First-principles data

According to DFT-r2SCAN, the (0 0 1) surface of In5Co2Zr4 (P2/m) (top layer a half-occupied layer of In, then In and Zr) has an outer atoms move out from slab middle (In) of -0.01 Å.
At the r2SCAN+U level, the (0 2 1) surface of Pt2PdCoO6 (Cmmm) (top layer 2 O, then O) shows an outer atoms move out from slab middle (O) of 0.04 Å.
At the DFT-r2SCAN level, the (1 0 0) surface of YLiKF5 (P21/c) (top layer KF, then F) shows an outer atoms move out from slab middle (K) of -0.12 Å and an outer atoms move out from slab middle (F) of 0.17 Å.
According to DFT-r2SCAN, the (1 1 1) surface of BaCF (C2/m) (top layer F, then Ba) has an outer atoms move out from slab middle (F) of -0.18 Å.